Ca$_{4}$Ag$_{2}$ZnIn in R$\bar{3}$m, #166 by DFT-r2SCAN → Ag 4d orbital occupancy per atom 9.9, Ag 4d-band center vs. E$_{F}$ (occupied states) -4.80 eV, Zn 3d orbital occupancy per atom 10, Zn 3d-band center vs. E$_{F}$ (occupied states) -7.36 eV, In 5s orbital occupancy per atom 1.6, In 5s-band center vs. E$_{F}$ (occupied states) -5.22 eV
FeH$_{3}$ (iron trihydride) in Pm$\bar{3}$m, #221 by DFT-r2SCAN → Fe 3d orbital occupancy per atom 6.8, Fe 3d-band center vs. E$_{F}$ (occupied states) -2.90 eV, H 1s orbital occupancy per atom 1.1, H 1s-band center vs. E$_{F}$ (occupied states) -6.66 eV
Cs2CeGe2O6 in R-3m by r2SCAN+U → Cs 5p orbital occupancy per atom 5.9, occupied Cs 5p band center relative to the valence band maximum -7.13 eV, Ce 5d orbital occupancy per atom 1.5, occupied Ce 5d band center relative to the valence band maximum -3.30 eV, Ce 4f orbital occupancy per atom 0.8, occupied Ce 4f band center relative to the valence band maximum -1.84 eV
Sr$_{4}$Ag$_{3}$Al in Pmm2, #25 by DFT-r2SCAN → Ag 4d orbital occupancy per atom 9.9, Ag 4d-band center vs. E$_{F}$ (occupied states) -5.06 eV, Al 3p orbital occupancy per atom 3.1, Al 3p-band center vs. E$_{F}$ (occupied states) -1.34 eV
CaSc$_{4}$Pd$_{5}$ in P4/mmm, #123 by DFT-r2SCAN → Sc 3d orbital occupancy per atom 1.7, Sc 3d-band center vs. E$_{F}$ (occupied states) -2.47 eV, Pd 4d orbital occupancy per atom 9.3, Pd 4d-band center vs. E$_{F}$ (occupied states) -3.57 eV
YNi$_{2}$Al in Pmma, #51 by DFT-r2SCAN → Y 4d orbital occupancy per atom 2.2, Y 4d-band center vs. E$_{F}$ (occupied states) -2.48 eV, Ni 3d orbital occupancy per atom 8.9, Ni 3d-band center vs. E$_{F}$ (occupied states) -1.95 eV, Al 3p orbital occupancy per atom 2.4, Al 3p-band center vs. E$_{F}$ (occupied states) -2.73 eV
YAl in Cmcm, #63 by DFT-r2SCAN → Y 4d orbital occupancy per atom 2.1, Y 4d-band center vs. E$_{F}$ (occupied states) -1.59 eV, Al 3p orbital occupancy per atom 2.4, Al 3p-band center vs. E$_{F}$ (occupied states) -2.32 eV
Pb$_{2}$YInS$_{5}$ in Cmc2$_{1}$, #36 by r2SCAN+rVV10 → Pb 6s orbital occupancy per atom 1.9, occupied Pb 6s band center relative to the valence band maximum -6.71 eV, Pb 6p orbital occupancy per atom 1.4, Y 4d orbital occupancy per atom 1.7, In 5s orbital occupancy per atom 0.9, occupied In 5s band center relative to the valence band maximum -6.43 eV
Rb$_{4}$CaZn$_{3}$F$_{12}$ in Im$\bar{3}$m, #229 by DFT-r2SCAN → Rb 4p orbital occupancy per atom 6.0, occupied Rb 4p band center relative to the valence band maximum -7.85 eV, Zn 3d orbital occupancy per atom 10, occupied Zn 3d band center relative to the valence band maximum -3.16 eV, F 2p orbital occupancy per atom 5.8, occupied F 2p band center relative to the valence band maximum -2.35 eV
Rb$_{3}$VO(CO$_{3}$)(O$_{2}$)$_{2}$ in Cm, #8 by DFT-r2SCAN → Rb 4p orbital occupancy per atom 6.0, occupied Rb 4p band center relative to the valence band maximum -9.62 eV, V 3d orbital occupancy per atom 2.9, occupied V 3d band center relative to the valence band maximum -3.53 eV, C 2p orbital occupancy per atom 1.4, occupied C 2p band center relative to the valence band maximum -6.30 eV
Ca$_{2}$HgSb in Amm2, #38 by r2SCAN+rVV10 → Hg 5d orbital occupancy per atom 9.9, Hg 5d-band center vs. E$_{F}$ (occupied states) -7.84 eV, Sb 5s orbital occupancy per atom 1.8, Sb 5s-band center vs. E$_{F}$ (occupied states) -9.51 eV, Sb 5p orbital occupancy per atom 4.9, Sb 5p-band center vs. E$_{F}$ (occupied states) -2.39 eV
Rb$_{3}$K$_{2}$NpO$_{6}$ in C2/m, #12 by DFT-r2SCAN → Np 5f orbital occupancy per atom 3.5, occupied Np 5f band center relative to the valence band maximum -1.57 eV, O 2p orbital occupancy per atom 4.8, occupied O 2p band center relative to the valence band maximum -1.38 eV
IrCu$_{2}$Ga$_{8}$ in C2/m, #12 by DFT-r2SCAN → Ir 5d orbital occupancy per atom 8.1, Ir 5d-band center vs. E$_{F}$ (occupied states) -3.36 eV, Cu 3d orbital occupancy per atom 9.7, Cu 3d-band center vs. E$_{F}$ (occupied states) -3.46 eV, Ga 4s orbital occupancy per atom 1.1, Ga 4s-band center vs. E$_{F}$ (occupied states) -6.44 eV
CoNb$_{2}$S$_{6}$ in P$\bar{1}$, #2 by r2SCAN+rVV10 → Co 3d orbital occupancy per atom 7.7, Co 3d-band center vs. E$_{F}$ (occupied states) -1.97 eV, Nb 4d orbital occupancy per atom 3.9, S 3p orbital occupancy per atom 4.4, S 3p-band center vs. E$_{F}$ (occupied states) -3.22 eV
CrFe$_{3}$P$_{4}$ in Pm, #6 by DFT-r2SCAN → Cr 3d orbital occupancy per atom 5.4, Cr 3d-band center vs. E$_{F}$ (occupied states) -2.69 eV, Fe 3d orbital occupancy per atom 7.0, Fe 3d-band center vs. E$_{F}$ (occupied states) -2.64 eV, P 3p orbital occupancy per atom 3.5, P 3p-band center vs. E$_{F}$ (occupied states) -5.18 eV
Cs3La2CeS6 in C2/m by r2SCAN+rVV10 → Ce 4f orbital occupancy per atom 1.2, occupied Ce 4f band center relative to the valence band maximum -0.28 eV, S 3p orbital occupancy per atom 4.9, occupied S 3p band center relative to the valence band maximum -2.91 eV
C$_{13}$H$_{11}$BrO$_{2}$ in P2$_{1}$, #4 by r2SCAN+rVV10 → Br 4p orbital occupancy per atom 5.0, occupied Br 4p band center relative to the valence band maximum -2.73 eV
Ni$_{3}$PdPt in C2/m, #12 by DFT-r2SCAN → Ni 3d orbital occupancy per atom 8.7, Ni 3d-band center vs. E$_{F}$ (occupied states) -2.19 eV, Pd 4d orbital occupancy per atom 9.3, Pd 4d-band center vs. E$_{F}$ (occupied states) -3.09 eV, Pt 5d orbital occupancy per atom 9.0, Pt 5d-band center vs. E$_{F}$ (occupied states) -3.69 eV
Y$_{3}$RuGa in Fmmm, #69 by DFT-r2SCAN → Ga 4p orbital occupancy per atom 2.5, Ga 4p-band center vs. E$_{F}$ (occupied states) -2.05 eV
Y$_{3}$IrPdAl$_{2}$Sn$_{2}$ in Amm2, #38 by DFT-r2SCAN → Y 4d orbital occupancy per atom 2.1, Y 4d-band center vs. E$_{F}$ (occupied states) -2.25 eV, Ir 5d orbital occupancy per atom 8.1, Ir 5d-band center vs. E$_{F}$ (occupied states) -2.63 eV, Pd 4d orbital occupancy per atom 9.3, Pd 4d-band center vs. E$_{F}$ (occupied states) -2.97 eV
SrCaV(PO$_{4}$)$_{2}$ in P$\bar{1}$, #2 by r2SCAN+U → V 3d orbital occupancy per atom 3.5, occupied V 3d band center relative to the valence band maximum -0.88 eV, P 3p orbital occupancy per atom 1.0, occupied P 3p band center relative to the valence band maximum -7.52 eV, O 2p orbital occupancy per atom 5.1, occupied O 2p band center relative to the valence band maximum -5.25 eV
ordered Zr$_{0.5}$Ti$_{1.5}$Ge in I4mm, #107 by DFT-r2SCAN → Ge 4p orbital occupancy per atom 3.2, Ge 4p-band center vs. E$_{F}$ (occupied states) -2.85 eV
SrYFe2O6 in Pmn21 by r2SCAN+U → Y 4d orbital occupancy per atom 1.1, Y 4d-band center vs. E$_{F}$ (occupied states) -3.49 eV, Fe 3d orbital occupancy per atom 5.6, Fe 3d-band center vs. E$_{F}$ (occupied states) -6.23 eV, O 2p orbital occupancy per atom 5.1, O 2p-band center vs. E$_{F}$ (occupied states) -3.02 eV
LaNi$_{2}$SnN in Cmcm, #63 by DFT-r2SCAN → Sn 5s orbital occupancy per atom 1.4, Sn 5s-band center vs. E$_{F}$ (occupied states) -8.02 eV, Sn 5p orbital occupancy per atom 2.9, Sn 5p-band center vs. E$_{F}$ (occupied states) -3.12 eV, N 2p orbital occupancy per atom 4.1, N 2p-band center vs. E$_{F}$ (occupied states) -3.66 eV
Cs2ThBr4Cl2 in C2/m by r2SCAN+rVV10 → Cs 5p orbital occupancy per atom 6.0, occupied Cs 5p band center relative to the valence band maximum -6.49 eV, Th 6d orbital occupancy per atom 2.2, Th 5f orbital occupancy per atom 0.7, occupied Th 5f band center relative to the valence band maximum -0.86 eV, Br 4p orbital occupancy per atom 5.5
GeH$_{3}$Cl (chlorogermane) in Cmc2$_{1}$, #36 by r2SCAN+rVV10 → Cl 3p orbital occupancy per atom 5.4, occupied Cl 3p band center relative to the valence band maximum -1.43 eV
Rh$_{3}$Ga in Imm2, #44 by DFT-r2SCAN → Rh 4d orbital occupancy per atom 8.2, Rh 4d-band center vs. E$_{F}$ (occupied states) -2.95 eV, Ga 4s orbital occupancy per atom 1.1, Ga 4s-band center vs. E$_{F}$ (occupied states) -7.68 eV, Ga 4p orbital occupancy per atom 2.1, Ga 4p-band center vs. E$_{F}$ (occupied states) -4.30 eV
Am$_{4}$OBr$_{6}$ in P6$_{3}$mc, #186 by r2SCAN+rVV10 → Br 4p orbital occupancy per atom 5.2, occupied Br 4p band center relative to the valence band maximum -5.27 eV
Sc$_{4}$Zn$_{3}$Sn in R$\bar{3}$m, #166 by DFT-r2SCAN → Sc 3d orbital occupancy per atom 2.1, Sc 3d-band center vs. E$_{F}$ (occupied states) -1.65 eV, Zn 3d orbital occupancy per atom 9.9, Zn 3d-band center vs. E$_{F}$ (occupied states) -7.35 eV, Sn 5s orbital occupancy per atom 1.4, Sn 5s-band center vs. E$_{F}$ (occupied states) -8.11 eV
La$_{5}$Pt$_{2}$O$_{12}$ in C2/m, #12 by DFT-r2SCAN → O 2p orbital occupancy per atom 4.8, O 2p-band center vs. E$_{F}$ (occupied states) -2.50 eV
Hf9W4As in P63/mmc by DFT-r2SCAN → Hf 5d orbital occupancy per atom 3.0, Hf 5d-band center vs. E$_{F}$ (occupied states) -1.87 eV, W 5d orbital occupancy per atom 5.0, W 5d-band center vs. E$_{F}$ (occupied states) -2.27 eV, As 4s orbital occupancy per atom 1.5, As 4s-band center vs. E$_{F}$ (occupied states) -12.40 eV
MgPd$_{14}$Cu in Amm2, #38 by DFT-r2SCAN → Pd 4d orbital occupancy per atom 9.3, Pd 4d-band center vs. E$_{F}$ (occupied states) -2.56 eV, Cu 3d orbital occupancy per atom 9.8, Cu 3d-band center vs. E$_{F}$ (occupied states) -2.03 eV